GGA-PBEsol run on RuAl (Pm-3m), randomly placed F atoms on Ru sites, 2.8 per 100 lattice sites, or 6% of the Ru sites (remark: many defects may have changed form on relaxing) finished: typical spacing from one fluorine atom to the closest other fluorine atom = 5.27 Å, typical separation of F from its nearest Ru neighbour = 2.48 Å, typical separation of F from its nearest Al neighbour = 1.98 Å, typical spacing from one ruthenium atom to the closest other ruthenium atom = 2.95 Å, typical separation of Ru from its nearest Al neighbour = 2.55 Å, typical spacing from one aluminum atom to the closest other aluminum atom = 2.93 Å